Calculated properties

With DFT (PBEsol), we obtain for B on the Si site at the (111) twin boundary in MnP-type NiSi (solute coverage of 0.88 nm⁻²) (remark: not checked against measurements) a segregation energy from the same sort of site in bulk NiSi (negative if bound) (most stable site) of -0.56 eV.
Calculations on Ge–H bond oxidation in Ge(GeH3)3-H (germanium cluster model) by aqueous H2SO5 (+3 explicit H2O, [preassociated etchant] = 1 M, one-step oxidation) with ωB97M-V/SMD//B3LYP-D4 (remark: this method missed its lab check; the change with temperature is unreliable; B3LYP-D4 and ωB97M-V disagree, so the saddle may be misplaced; probably too high, as this functional overestimates saddles with a long O-O bond; ωB97M-V's barriers for Ge and SiGe are far above those from measured etch rates) yield a Gibbs energy barrier at 80 °C (largest rise from the reactants or any minimum reached first) of 124.6 kJ/mol, a log10 of the Eyring rate per bond in s⁻¹ (80 °C, 1 mol/L of preassociated etchant) of -5.6, a Gibbs energy barrier at 130 °C (largest rise from the reactants or any minimum reached first) of 133.3 kJ/mol and a log10 of the Eyring rate per bond in s⁻¹ (130 °C, 1 mol/L of preassociated etchant) of -4.3.
With HSE06 at r2SCAN's lattice, we obtain for the Zr-H pair (Zr_Sc–H_i) in cubic Sc2O3 (charge state 0, C1 symmetry) a bond length H-Zr (at the defect, 80-site cell, one k-point) of 2.014 Å.
Calculations on a top Ga atom (originally bonded to 3 F and 2 O) carrying 3 dmae (the surface has 3 F fewer; dmae = 2-dimethylaminoethoxide) on fluorinated β-Ga2O3 (010) surface with an F coverage of 11.6 nm⁻² (in-plane supercell area: 1.37 nm2) with r2SCAN+rVV10 (remark: a state may be metastable; crowded by its periodic images; the surface is metastable, as it has a lower form) yield a Bader charge of the Ga atom of 2.06 e, a total Bader charge of the ligands of -1.55 e, an outward displacement of the Ga atom of 0.09 Å, a length of the Ga atom's shortest bond to the surface of 1.90 Å and a number of the Ga atom's remaining bonds to the surface of 3.
Calculations on HI_ads + O_ads -> OH_ads + I_ads on Ti5Si3(0001) (mixed Si/Ti-terminated) with harmonic transition-state theory on RPBE//rev-vdW-DF2 (remark: the program warned about an electronic state; the barrier may be far too high, as the path may not begin at the reactant's lowest pose) yield a log10 of the backward rate constant in s⁻¹ (300 °C, per site at unit coverages) of 0.7.
Calculations on Ti on C's site in 4H-SiC (P63mc) (4H polytype, hexagonal (h) C site, charge +1, 1 unpaired electron, Ti relaxed off the site, like an interstitial beside a vacancy, no free-carrier scattering, 1e20 defects/cm³) with PBEsol (partly with r2SCAN force constants) + T-matrix and Boltzmann transport (remark: the same calculation in r2SCAN missed its lab check on dopants that give free carriers; leaves out scattering by the defect's spin or reorientation; from a small supercell, whose images affect the defect strongly) yield a mean phonon-defect scattering rate from the mass change alone (2 THz) of 0.15 ns⁻¹, a mean phonon-defect scattering rate from the mass change alone (3 THz) of 0.85 ns⁻¹, a mean phonon-defect scattering rate from the mass change alone (4 THz) of 3.4 ns⁻¹, a mean phonon-defect scattering rate from the mass change alone (6 THz) of 40 ns⁻¹, a mean phonon-defect scattering rate from the mass change alone (8 THz) of 86 ns⁻¹ and a mean phonon-defect scattering rate from the mass change alone (12 THz) of 40 ns⁻¹.
With RPBE, we obtain for the clean Σ9 (221)[1-10] symmetric tilt boundary of fcc Au (stretched perpendicular to the GB plane at 0 K, in-plane lattice parameters fixed, bicrystal of 76 sites, 5.8 Å minimum width, GBs 13 Å apart, energy cutoff of 450 eV, strain measured from the undoped bicrystal length, tension taken as positive) (remark: not fully relaxed) a normal stress (at 9.75% strain) of 3.9 GPa, a normal stress (at 10.5% strain) of 4.0 GPa, a normal stress (at 15% strain) of 3.8 GPa and a normal stress (at 18% strain) of 3.4 GPa.
Calculations on V_O + N near the interface of a-HfO2 on a-In3GaZn2O8 (in the amorphous In3GaZn2O8, 0.5 Å away from interface 1) with HISS (remark: one site in one model; shallow levels aren't counted; the passivant doesn't stay bonded at the defect; includes a wider rearrangement of the stack; a more oxidized form may be more stable) yield a stable charge with the Fermi level at the VBM of amorphous In3GaZn2O8 of 5 e.
With HSE06 on r2SCAN+rVV10 geometries, we obtain for a bilayer of GaSe-type GaInSe2 (Se-Ga-In-Se from the bottom) on SnSe2 in AbC AbbA stacking (site order bottom to top, uppercase = anion, coherently strained layers) (remark: not checked against measurements) a valence band maximum relative to the vacuum above (at 0.25 of the way from Γ to K) of -6.469 eV, a share of the valence band maximum on layer 1 from the bottom of 16 %, a share of the valence band maximum on layer 2 from the bottom of 84 %, a conduction band minimum relative to the vacuum above (at M) of -5.346 eV, a share of the conduction band minimum on layer 1 from the bottom of 97 % and a share of the conduction band minimum on layer 2 from the bottom of 3 %.
Calculations on interstitial hydrogen in amorphous indium magnesium oxide (In:Mg = 5:1) (145-atom supercell, sample 2) with DFT (r2SCAN) (remark: a learned potential made the glass; the activation energy is too high, to judge by measurements on In-Ga-Zn oxides) yield a long-range migration barrier from the deepest site (charge +1) of 1.50 eV.
With LAK with a full core hole on r2SCAN geometries, we obtain for an O atom (neighbours Zn at 1.95 Å (which has 4 O), In at 2.09 Å (6 O), In at 2.11 Å (6 O)) in amorphous oxide of In and Zn in the atomic ratio 2:1 (sample 2, generated by quenching, no defect introduced, smeared by 1 eV, energy axis anchored to the peak position measured for ZnO) (remark: such values missed their lab check; a learned potential made the glass) a peak energy of the O K-edge absorption (5th of 5 peaks) of 545.4 eV.
With harmonic transition-state theory on r2SCAN+rVV10//rev-vdW-DF2, we obtain for the reaction SiBr2I2* → SiBr2I* + I* on Mo/Si-terminated tetragonal MoSi2(110) (remark: the same calculation in rev-vdW-DF2 missed its lab check on barriers; the barrier may be too low, as DFT didn't follow the whole path) a log10 of the forward rate constant in s⁻¹ (200 °C) of 9.2, a log10 of the forward rate constant in s⁻¹ (300 °C) of 9.8, a log10 of the forward rate constant in s⁻¹ (400 °C) of 10.2, a log10 of the backward rate constant in s⁻¹ (300 °C, per site at unit coverages) of 3.1 and a log10 of the reaction probability per collision from the gas (300 °C) of 0.0.